{"formula": "brownmillerite-type Sr₂Fe₂O₅", "sg": "Ima2", "xc": "r2SCAN+U and HSE06", "high-frequency dielectric constant": 4.36, "ε_ion": 14.0, "RI": 2.09, "Δn": 0.072, "reflectance R (hν < E_g)": 0.124, "high-frequency polarizability α_∞ [Å³ per formula unit]": 15.4}
{"formula": "SrAg₂SnSe₄", "sg": "I222", "case": "holes in the valence band", "xc": "r2SCAN with spin–orbit coupling", "remark": "The undoped crystal's own electrons and holes change the coefficient by 10 μV/K or more up to 10¹⁸ per cm³ at 300 K, up to 10¹⁹ at 600 K and up to 10¹⁹ at 900 K, and the second set's often at heavier doping and lower temperature too. Those values hang on the gap, and on giving electrons and holes the same relaxation time. r2SCAN usually makes a gap too narrow. HSE06 gives these bands a gap of 0.62 eV", "Seebeck coefficient at room temperature and a carrier concentration of 1e+18 cm⁻³ [μV/K]": 356, "Seebeck coefficient at room temperature and a carrier concentration of 1e+19 cm⁻³ [μV/K]": 185, "Seebeck coefficient at room temperature and a carrier concentration of 1e+20 cm⁻³ [μV/K]": 56}
{"formula": "orthorhombic PdSn", "case": "at T = 300 K", "xc": "r²SCAN", "cubic anharmonic force as a percentage of the harmonic force at classical thermal displacements": 23, "four-phonon share of heat-carrying phonon scattering in per cent": 8, "tunnelling contribution as a percentage of thermal conductivity": 5}
{"formula": "rhombohedral YOCl", "xc": "r2SCAN+rVV10", "rms atomic displacement of yttrium per Cartesian direction at 0 K [Å]": 0.036, "rms atomic displacement of oxygen per Cartesian direction at 0 K [Å]": 0.054, "rms atomic displacement of chlorine per Cartesian direction at 0 K [Å]": 0.054}
{"formula": "SrSb2F12", "sg": "P-1", "xc": "r2SCAN+rVV10", "V/N [Å3/atom]": 13}
{"formula": "FeZrTe", "sg": "F-43m", "case": "at T = 600 K", "xc": "r²SCAN", "frequency ω at which the normalized cumulative κ_L reaches 50% [cm-1]": 113, "frequency ω at which the normalized cumulative κ_L reaches 90% [cm-1]": 188}
{"formula": "La₃CoO₆", "sg": "Cmc2₁", "xc": "r2SCAN+U and HSE06", "static dielectric constant": 18}
{"formula": "Sn₃O₄", "sg": "P4₂/mbc", "xc": "r²SCAN", "largest ω_LO among the polar modes [cm-1]": 603}